Relaxed structures from a DFT study of the aqueous cleavage of the Si-Br bond of SiH2(SiH3)-Br (a cluster model of silicon after a halogen's etch) by HF2⁻; 3 further explicit waters

They can include metastable forms and fragments. Learned potentials proposed many of the starting structures.

An intermediate (1 Br, 2 F, 12 H, 3 O and 2 Si atoms, charge -1, singlet), relaxed in B3LYP-D4 in a continuum of water:
20
pbc="F F F"
Si -0.794 0.745 -1.98
Si -1.8 1.338 0.046
Br -3.639 2.588 -1.671
F 1.614 1.499 1.347
F 3.102 0.134 0.236
O -0.669 0.565 1.255
O 1.948 -2.29 -0.125
O -0.474 -1.976 1.027
H -1.715 -0.08 -2.802
H 0.439 -0.06 -1.741
H -0.398 1.952 -2.747
H -2.987 0.592 0.496
H -1.613 2.704 0.565
H 2.423 0.771 0.747
H 0.285 0.954 1.317
H -0.587 -0.46 1.212
H 2.513 -2.951 0.303
H 2.413 -1.432 0.003
H -0.485 -2.442 1.878
H 0.425 -2.152 0.635
